First-principles data

Task: estimate the r2SCAN+rVV10 result for the reaction Si-N + HCl → Si-Cl + H-N of one molecule with one Si-N bond in amorphous Hf2Si2O5N2 (at one 1.7 Å bond picked for a low transition state, with the attacked Si bonded to 3 O and 1 N, and the leaving N to 2 Si and 2 Hf at angles of 88°, 121° and 142° to the bond, in the product) (remark: a learned potential made the glass; the attacked bond doesn't fully break).
Answer: Bader charge of the attacked Si 3.18 e, Bader charge of the leaving N -1.97 e, Bader charge of the molecule's Cl -0.74 e and Bader charge of the transferred H 0.44 e

Q: What does LDA give for wurtzite GaN with Sr on 16.7% of the cation sites and Sn on 16.7% of the cation sites (stress-free, one quasi-random Ga32Sr8Sn8N48 cell) (remark: not checked against measurements; the gap is narrow, which makes responses unsure; linear only in small strains)?
A: The longitudinal sound speed along c at open circuit is 6.39 km/s.

Q: What does r2SCAN+rVV10 on rescaled rev-vdW-DF2 geometries give for O penetration into Ru(10-10) (initial state: most stable surface site, final state: most stable subsurface site down to 2.15 Å, moving atom: the most weakly adsorbed of 7 O per cell (10.1 nm⁻²), others remain adsorbed) (remark: not checked against measurements; a lower route may have been missed; the saddle leads to a state with another adatom moved)?
A: The overall barrier (without zero-point energy) is 2.74 eV.

Task: estimate the r2SCAN result for a freestanding 0.82-nm-diameter nanowire oriented along the [0001] direction of Al<sub>3</sub>Ir (space group P6<sub>3</sub>/mmc) (27 atoms per unit cell, composition Al<sub>20</sub>Ir<sub>7</sub>) (remark: partly reconstructed from the ideal cut).
Answer: mean change in bond length on relaxing from the ideal cut 0.8 % and largest distance between nuclei across the wire 7.7 Å